First-principles data

compound, symmetry, case, functional, remark, result
Hf3ZrC3N, Cm, "neutral C vacancy (site 3 of 6), 48-atom cell", MS0, -, "near-Fermi-level density of states (DOS, window half-width ≈ 0.4 eV) 0.177 states/eV per atom"
MoZrTi₂Te₈, -, "neutral Ti monovacancy (VTi) in a sheet, 24-atom cell", r2SCAN, not the ground state, "near-Fermi-level density of states (DOS, window half-width ≈ 0.4 eV) 0.454 states/eV per atom; spin polarization around the Fermi energy 25.36 %; maximum atom-resolved spin moment 1.520 μB"
VMoSr₄O₈, No. 65, "neutral O monovacancy (v_O) (next to 1 V), 28-atom cell", optPBE-vdW, -, "near-Fermi-level density of states (DOS, window half-width ≈ 0.4 eV) 0.360 states/eV per atom; spin polarization around the Fermi energy 20.34 %; total magnetization of the cell 4.42 μB; maximum atom-resolved spin moment 1.281 μB"
Hf2PdCu2, P4/mbm, "Cd substituting for Pd, 1 in 6", HSE06, -, "near-Fermi-level density of states (DOS, window half-width ≈ 0.4 eV) 0.594 states/eV per atom"
NiPt₇, No. 225, -, HSE06, "doubtful: the cells may be in different spin or electronic states, so their differences needn't come from the stated change", "near-Fermi-level density of states (DOS, window half-width ≈ 0.4 eV) 0.788 states/eV per atom; spin polarization around the Fermi energy -51.87 %; maximum atom-resolved spin moment 1.313 μB"
Ta3W2Mo, Cmmm, -, LDA, -, "near-Fermi-level density of states (DOS, window half-width ≈ 0.4 eV) 0.722 states/eV per atom"
Ti2Rh5Si, Pbam, "Ta substituting for Ti, 12.5% Ta", MS-PBEl, -, "near-Fermi-level density of states (DOS, window half-width ≈ 0.4 eV) 0.355 states/eV per atom"
Mo₄NbSSe₉, -, freestanding sheet, GFN1-xTB (tight binding), -, "near-Fermi-level density of states (DOS, window half-width ≈ 0.4 eV) 0.686 states/eV per atom"
Sn4BiTe5, R-3m, "neutral Sn vacancy (site 1 of 2), 30-atom cell", HSE06, -, "near-Fermi-level density of states (DOS, window half-width ≈ 0.4 eV) 0.262 states/eV per atom"
SnBa₅Ge₂, No. 69, "substitutional Ca on the Ba site (CaBa) (14-fold site), 1 in 20", r2SCAN, -, "near-Fermi-level density of states (DOS, window half-width ≈ 0.4 eV) 0.391 states/eV per atom"
AlGaNi₂Co₂Ti₂, No. 115, -, vdW-DF2, -, "near-Fermi-level density of states (DOS, window half-width ≈ 0.4 eV) 0.913 states/eV per atom; spin polarization around the Fermi energy -2.65 %; maximum atom-resolved spin moment 0.233 μB"
Al₉CoMoNb, No. 149, "substitutional Ag on the Al site (AgAl) (site 3 of 4), 1 in 27", LDA, -, "near-Fermi-level density of states (DOS, window half-width ≈ 0.4 eV) 0.700 states/eV per atom"